Simulation summary

r2SCAN+U gives Ba2CrOsO6 (P-3m1, no. 164) a maximum local moment m_max of 2.18 Bohr magnetons, a μ_0M_s of 0.00 T and a magnetic energy difference ΔE = E_other − EFM (lowest-energy other order) of -195 meV per magnetic atom.